Calculated properties

LDA run on AsSeCl, neutral Cl vacancy in a sheet, 36-atom cell (remark: doubtful: the smearing may have much effect on the result) finished: M_tot per cell = 0.001 μB, max. atomic spin moment ms = 0.000 μB
optB86b-vdW run on Ta5Ni4P4 in P-1, neutral Ta vacancy (11-fold site), 26-atom cell, from the pure elements (remark: doubtful: it includes the strain energy of another functional's geometry) finished: defect formation energy = 2.1 eV
r2SCAN+D3(BJ) run on YOCl in R-3m, Br substituting for Cl, 1 in 8 finished: substitution energy = 0.5 eV
PBEsol run on Mg4Ag3 in I4/mmm, (100) surface, 5.0 Å film (remark: doubtful) finished: density of states within about 0.2 eV of the Fermi energy = 0.399 states/eV per atom
HISS run on (11-20) rhombohedral Cu2AgNi surface in No. 160, 3.9 Å film finished: theoretical VBM–CBM gap = 0.0 eV
HSE06 run on As2Se3 in C2/m, Te substituting for As (3-fold site), 8.33% Te finished: theoretical largest eigenvalue gap in the neighborhood of the Fermi level = 0.675 eV, theoretical energy gap between occupied and unoccupied states = 0.000 eV [measured: undoped As2Se3 (phase not stated): optical gap = 1.78 eV (single crystal, 298 K, photon energy where absorption coefficient is 100 cm-1)]
HSE06 run on Y5NiAu4 in P4/mmm, (101) surface, 3.4 Å film (remark: doubtful: it includes the strain energy of another functional's geometry) finished: surface energy per unit area = 1.3 J/m^2
r2SCAN+rVV10 run on tetragonal FeW2Ta3 in No. 123, Os substitutional on Fe, 1 in 4 finished: density of states within about 0.4 eV of the Fermi energy = 0.624 states/eV per atom, near-EF spin polarization = 19.54 %, M_tot per cell = 2.753 μB, max. atomic spin moment ms = 1.864 μB
r2SCAN run on hexagonal TiHf5N6 in No. 187, Zr substitutional on Hf (site 3 of 3), 1 in 20 (remark: doubtful) finished: substitution energy = 0.0 eV
MACE-MPA-0 (machine-learned potential) run on orthorhombic UZrS2Se2 in No. 31 finished: S-wave velocity of the polycrystalline material = 2.340 km/s, θD from elastic constants = 286.5 K
optB88-vdW run on (0 0 1) orthorhombic Ga4IrCa surface in No. 51, 13.8 Å film (remark: doubtful: it includes the strain energy of another functional's geometry) finished: surface energy per unit area = 1.0 J/m^2
PBEsol run on tetragonal RuTaHf2 in No. 123 (remark: without LO-TO splitting) finished: highest phonon wavenumber at q = 0 (without LO–TO splitting) = 179 cm^-1